r2SCAN meta-GGA run on In-Ga-Zn oxide (amorphous, 1:4:1 metal atomic ratio), Ga atom (bonded to 5 O; 3.06 Å from the defect) at an O vacancy (charge +2; the missing O was bonded to 1 In and 2 Ga; nearest metals Ga at 2.1 Å, Ga at 2.3 Å, Ga at 2.5 Å, In at 2.9 Å and Ga at 2.9 Å) (remark: such values missed their lab check; a learned potential made the glass) finished: quadrupole coupling C_Q of ⁷¹Ga = -16.6 MHz, field-gradient asymmetry η = 0.50
PBE0-D3(BJ)//ωB97X-D3(BJ) run on gas-phase dissociative ionization e⁻ + Sn(CH2tBu)Cl3 → Sn(CH2tBu)Cl2 + Cl⁺ + 2 e⁻ (remark: not checked against measurements) finished: thermochemical threshold energy at 0 K = 16.66 eV
PBE0-D3(BJ)/SMD//B3LYP-D4 with no outer waters and a literature proton hydration energy run on acid dissociation [CrO2(O2)(H2O)] ⇌ [CrO2(O2)(OH)]⁻ + H⁺ in water, ligand, in any protonation state: peroxide (remark: the same calculation in ωB97M-V/SMD missed its lab check; the method's mean absolute error on like measurements is 4.1 log units) finished: pKa at 25 °C = -2.6
PBEsol on r²SCAN+rVV10 geometries run on free-standing (010)-cut slab of Pbca TiO2 (brookite) containing 4 layers of metal atoms, indexed with a = 9.2 Å, b = 5.4 Å, c = 5.1 Å, no adsorbates (remark: not checked against measurements) finished: surface energy (mean of both faces) = 0.9 J/m², magnitude of the difference between its faces' vacuum levels = 0.00 eV
HSE06 on r²SCAN+rVV10 geometries run on Ca+Hf co-substituted rocksalt GaN (cation-site fractions: 4.17% Ca, 4.17% Hf), relaxed lattice parameters and positions (zero stress), one Ga44Ca2Hf2N48 SQS, no configurational averaging (remark: not checked against measurements) finished: highest filled level relative to the wurtzite phase's (aligned at the anions) = 0.22 eV, lowest empty level relative to the wurtzite phase's (aligned at the anions) = -1.04 eV
LAK on r²SCAN geometries run on amorphous InGaZnO4 quenched at 270 K/ps, O atom (bonded to 1 In, 1 Ga and 1 Zn; 4.00 Å from the defect) at an O vacancy (charge +2; the missing O was bonded to 1 In and 2 Zn; nearest metals Zn at 1.9 Å, Zn at 2.3 Å, In at 2.4 Å, Zn at 3.3 Å and In at 3.3 Å) (remark: such values missed their lab check; a learned potential made the glass) finished: quadrupole coupling C_Q of ¹⁷O = 5.95 MHz
r²SCAN ΔSCF run on In-Ga-Zn oxide (amorphous, 5:1:6 metal atomic ratio), Ga atom (neighbours O at 1.82, 1.82, 1.84 and 1.88 Å; nearest metal Zn at 3.15 Å), sample 4, generated by quenching, no defect introduced (remark: not checked against measurements; a learned potential made the glass) finished: core-level Ga 2p binding-energy shift (relative to its element's mean in the defect-free film) = 0.05 eV
optB88-vdW//r²SCAN+rVV10 run on OH-covered Cu2O(100) (5.6 bridging OH per nm²), a model for native Cu oxide, reaction C5H7O2* + H2O → Hacac + OH* at a full inhibitor layer of acetylacetone (enol) (bound by Hacac + OH* → C5H7O2* + H2O; 2.8 per nm²), supercell area of 1.43 nm² (remark: r2SCAN+rVV10 missed its lab check on layers' densities and losses) finished: reaction energy (from the separated reactants to the adsorbed products) = -0.41 eV, reaction energy (from the separated reactants to the separated products) = 0.47 eV, desorption energy of the gaseous product = 0.88 eV
PBEsol on HSE06 geometries run on α-quartz SiO2 (space group P3221), C_{Si} center, charge -1, spin 1/2, about C1 symmetry, nucleus: Si with 4 O at 1.61 to 1.63 Å, 2.63 Å from the atom with the most spin (remark: this charge is never the stable one; the isotropic part lacks core polarization) finished: isotropic ²⁹Si hyperfine coupling a = -18.5 MHz, axial ²⁹Si hyperfine coupling b (A∥ = a + 2b) = -2.17 MHz
scalar-relativistic ωB97M-V run on single gas-phase pair of neutral Zn and Nb atoms, lowest state identified, spin-unrestricted SCF (remark: unlike r2SCAN's) finished: net number of unpaired spins (1.4 Å apart) = 3, net number of unpaired spins (1.5 Å apart) = 3
PBE0-D3(BJ) run on gas-phase reaction Ge(NEtMe)4 + H2O → Ge(NEtMe)3(OH) + HNEtMe finished: magnitude of the transition state's imaginary frequency = 359 cm-1, O-H distance in the transition state (breaking bond) = 1.357 Å, Ge-N distance in the transition state (breaking bond) = 2.009 Å, N-H distance in the transition state (forming bond) = 1.138 Å, Ge-O distance in the transition state (forming bond) = 2.337 Å
rev-vdW-DF2 run on Ta in place of one Mo atom 4.6 Å below the Mo(100) surface (remark: this method missed its lab check on pure metals) finished: substitution energy (Ta taken from solid Ta, Mo returned to solid Mo) = -0.32 eV